Calculated properties

gas-phase dissociative electron attachment e⁻ + ZnMe(SiCl3) → ZnMe⁻ + SiCl3 by ωB97M-V//ωB97X-D3(BJ) (remark: not checked against measurements) => thermodynamic energy threshold E<sub>thr</sub> at 0 K 2.35 eV
parallel heterobilayer of SnSe<sub>2</sub> on ZrSe<sub>2</sub> with AbC AbC stacking, stacking written from the bottom layer up, anion sites capitalized, lattice mismatch fully accommodated by strain by rev-vdW-DF2 (remark: not checked against measurements; sensitive to the choice of valence shells) => perpendicular distance between facing atomic planes of neighbouring layers 2.968 Å
gas-phase reaction TiF4 + H2S → TiF3(SH) + HF by transition-state theory on ωB97M(2)//PBE0-D3(BJ) (remark: not checked against measurements; the saddle lies below the separated products; the barrier from the reactants' complex may be much higher) => common logarithm of the pseudo-unimolecular rate constant in s⁻¹ at 200 °C with the co-reactant at 100 Pa -6.2, common logarithm of the pseudo-unimolecular rate constant in s⁻¹ at 300 °C with the co-reactant at 100 Pa -4.5, common logarithm of the pseudo-unimolecular rate constant in s⁻¹ at 400 °C with the co-reactant at 100 Pa -3.4
a-Al<sub>2</sub>O<sub>3</sub> on a-In<sub>3</sub>GaZn<sub>2</sub>O<sub>8</sub>, Al atom (bonded to 4 O at 1.74 to 1.82 Å; 4.8 Å from the defect's centre; 0.3 Å into the amorphous In3GaZn2O8 from the interface) at an O vacancy with added NH (charge +3; spin moment 1 μB; 1.0 Å into the amorphous In3GaZn2O8 from the interface) in a stack by PBEsol ΔSCF on HSE06 geometries (remark: atoms' shifts narrowly missed their lab check; one small model of the interface; the mean of any spin-split line; includes a wider rearrangement of the stack; atoms move off their sites; the frozen core made Al's shifts 12% off in test molecules) => defect-induced shift in the Al 2p binding energy of the same atom 0.49 eV
H atom transfer from adsorbed CH<sub>2</sub>OH to the Si-terminated (112) surface of tetragonal WSi<sub>2</sub>, leaving CHOH* by r2SCAN+rVV10//rev-vdW-DF2 (remark: the same calculation in rev-vdW-DF2 missed its lab check) => activation energy from the adsorbed reactant 1.70 eV
gas-phase ion-pair dissociation e⁻ + InH<sub>2</sub>F → InH<sub>2</sub>⁺ + F⁻ + e⁻ by ωB97M-V//ωB97X-D3(BJ) (remark: not checked against measurements) => thermodynamic energy threshold E<sub>thr</sub> at 0 K 8.42 eV
Ni<sub>2</sub>Si (dinickel silicide) (Pnma, no. 62), Cu substituting for Ni (Cu<sub>Ni</sub>), 4c nickel site, first neighbor a silicon atom 2.32 Å away by PBEsol + defect scattering theory (remark: not checked against measurements) => Tr(Δρ<sub>0</sub>)/(3c) (c → 0) 3.07 μΩ cm per at.%
isolated neutral Ga–In atom pair, head-on impact, CM-frame energies, lowest electronic state obtained by scalar-relativistic CCSD(T) (remark: not checked against measurements) => minimum approach distance at an energy of 1 eV 2.005 Å, minimum approach distance at an energy of 3 eV 1.863 Å, minimum approach distance at an energy of 10 eV 1.631 Å, minimum approach distance at an energy of 30 eV 1.383 Å, minimum approach distance at an energy of 100 eV 1.116 Å, minimum approach distance at an energy of 300 eV 0.884 Å
amorphous indium zinc oxide with an atomic In:Zn ratio of 1:3, Zn atom (bonded to 4 O; 3.47 Å from the defect) at an O vacancy holding one H (charge +1; as H on metal; the missing O was bonded to 1 In and 3 Zn; nearest metals Zn at 1.7 Å, In at 2.1 Å, Zn at 2.2 Å, Zn at 2.5 Å and Zn at 3.1 Å) by HSE06 on r2SCAN geometries (remark: such values missed their lab check; a learned potential made the glass) => ⁶⁷Zn NQCC (C_Q) -18.6 MHz
the reaction cyclo[CCHCHCHCH]* → CHCHCHCCH* on Si-terminated MnP-type RhSi(011) (axes b < a < c) by harmonic transition-state theory on optB88-vdW//rev-vdW-DF2 (remark: the same calculation in rev-vdW-DF2 missed its lab check on barriers) => log10(k<sub>f</sub>/s⁻¹) at 200 °C -1.6, log10(k<sub>f</sub>/s⁻¹) at 300 °C 0.9, log10(k<sub>f</sub>/s⁻¹) at 400 °C 2.7, lg(k<sub>rev</sub>/s⁻¹) at 300 °C 6.5
monoclinic HfO2 (P21/c), interstitial H, charge -1, C1 symmetry, local vibrational mode: the 2nd highest of 3 by r2SCAN => harmonic frequency ω 1400 cm^-1, harmonic frequency with the defect's H replaced by D 1006 cm^-1
diamond cubic Si (Fd-3m), S on Si's site, charge +2, no free-carrier scattering by r2SCAN + T-matrix and Boltzmann transport (remark: this method missed its lab check on dopants that give free carriers) => n<sub>defect</sub> for a 10% reduction in κ<sub>L</sub> at 300 K 2.8e+19 cm⁻³, n<sub>defect</sub> for a 50% reduction in κ<sub>L</sub> at 300 K 5e+20 cm⁻³
reactant complex (RC) of the silylation RhCl3(g) + Si2H6(g) → Rh(SiH3)Cl2(g) + SiH3Cl(g), spin singlet by ωB97X-D3(BJ) => d(Rh–H) of the additional bond between the reactants 1.76 Å, MBO of the extra Rh–H bond between the two reactants 0.33, d(Rh–Si) of the additional bond between the reactants 2.66 Å, MBO of the extra Rh–Si bond between the two reactants 0.33, net charge of the first reactant fragment from Hirshfeld population analysis -0.21 e
bare Cu(111), reaction triazole → C2H3N3* (with its ring open; triazole = 1,2,4-triazole), 0.88 nm² cell by optB88-vdW//r2SCAN+rVV10 (remark: r2SCAN+rVV10 missed its lab check on barriers) => activation barrier from the adsorbed state 1.81 eV, saddle-point energy relative to the isolated reactants 1.01 eV
amorphous mixed oxide of indium, gallium and zinc in the atomic proportions 1:3:2, O atom (bonded to 1 In, 1 Ga and 2 Zn; 3.46 Å from the defect) at interstitial H (charge -1; as a hydroxyl; nearest metals Zn at 2.5 Å, In at 2.7 Å, Ga at 2.8 Å, In at 2.8 Å and In at 3.0 Å) by r2SCAN (remark: such values missed their lab check; a learned potential made the glass; metals trap two of the electrons, and in HSE06 such forms are almost never as stable as charge +1; includes a lasting rearrangement of the glass) => electric quadrupole coupling constant C_Q of the O-17 nucleus 1.78 MHz, EFG asymmetry parameter η 0.26
reaction RuOBr<sub>3</sub>(g) → RuOBr<sub>2</sub>(g) + Br(g) by PBE0-D3(BJ)//ωB97X-D3(BJ) (remark: not checked against measurements; a ground state's spin is unsure) => BDE(0 K) 2.01 eV
the aqueous cleavage of the Ge-N bond of Ge(OH)3-NHGe(OH)3 (a cluster model of the oxidised surface of a nitride of Ge) by OH⁻, 3 further explicit waters, etchant at 1 mol/L, associative path by ωB97M-V/SMD//B3LYP-D4 (remark: this method missed its lab check) => Int3 adduct free energy vs. free reactants (25 °C) -3.9 kJ/mol, Gibbs free energy change from the separated reactants to the product complex at 25 °C -29.5 kJ/mol
bixbyite indium(III) oxide, pair made of Mg substituting for In and a vacancy on the In sublattice (Mg<sub>In</sub>–V<sub>In</sub>), charge -1, spin 1/2, on the In site with 6 O at a mean 2.18 Å and the In site with 6 O at a mean 2.19 Å, about C1 symmetry, nucleus: O with 1 O at 1.31 Å and 2 In at 2.42 to 2.49 Å, 1.31 Å from the atom with the most spin by HSE06 => principal component of A(¹⁷O) with the smallest absolute value 29.4 MHz, principal component of A(¹⁷O) with the second-largest magnitude 34.8 MHz, principal component of A(¹⁷O) with the largest absolute value -203 MHz, core spin-polarisation contribution to A<sub>iso</sub>(¹⁷O) 65.2 MHz
antipolar orthorhombic (Pbca) HfO2 with Y on 3.12% of the cation sites, Gd on 3.12% of the cation sites and compensating vacancies on 1.56% of the O sites, stress-free, one quasi-random Hf30YGdO63 cell by PBEsol (remark: not checked against measurements) => shortest lattice parameter of the pseudocubic cell 5.008 Å, intermediate pseudo-cubic cell parameter 5.076 Å, longest pseudocubic lattice constant 5.234 Å
amorphous InGaZnO<sub>4</sub> quenched at 270 K/ps, O atom (neighbours Ga at 1.89 Å (which has 5 O), Ga at 1.92 Å (4 O), Zn at 1.93 Å (4 O); 3.53 Å from the defect) at interstitial H (charge -1; as H on metal; nearest metals Ga at 1.7 Å, Zn at 1.8 Å, Zn at 2.6 Å, In at 3.0 Å and Ga at 3.1 Å) by r2SCAN ΔSCF (remark: not checked against measurements; a learned potential made the glass; usually not the lowest form at this charge; without the cell's charged background, about 0.2 eV higher per unit of positive charge) => O 1s core-level shift (CLS) from the mean O binding energy in the pristine film -0.17 eV
bare C54-TiSi2(001), MoO2Br2 adsorbed, 1.57 nm² cell by transition-state theory on r2SCAN+rVV10 (remark: not checked against measurements; includes a rearrangement of the surface; the slab has a lower form) => E<sub>a</sub>(molecular desorption, 250 °C) in the Arrhenius rate law 5.71 eV, log10 of the pre-exponential for desorption of the adsorbed molecule without reaction, in s⁻¹, at 250 °C 19.3, decadic logarithm of the molecular desorption rate constant in s⁻¹ at 150 °C -48.7, decadic logarithm of the molecular desorption rate constant in s⁻¹ at 250 °C -35.7, decadic logarithm of the molecular desorption rate constant in s⁻¹ at 350 °C -26.9, decadic logarithm of the molecular desorption rate constant in s⁻¹ at 450 °C -20.5
O vacancy close to the Si(110)/SiO<sub>2</sub> interface, 0.6 Å into the amorphous SiO<sub>2</sub> from interface 2, site bonded to 2 Si, E<sub>F</sub> at the VBM of Si, vs. O<sub>2</sub> molecules by HISS (remark: one site in one model; not checked against measurements) => ΔH<sub>f</sub> (q = +1) 7.26 eV, ΔH<sub>f</sub> (q = 0) 4.79 eV
gaseous CdI2, name: cadmium diiodide by r2SCAN-D4//ωB97X-D3(BJ) (remark: this method's mean absolute error is over its lab check's limit) => ionization energy without geometry relaxation 9.03 eV
dissociative electron capture by gaseous ZrF<sub>4</sub>(CO) to give ZrF<sub>3</sub>(CO)⁻ and atomic fluorine by PBE0-D3(BJ)//ωB97X-D3(BJ) (remark: not checked against measurements) => thermodynamic energy threshold E<sub>thr</sub> at 0 K 4.40 eV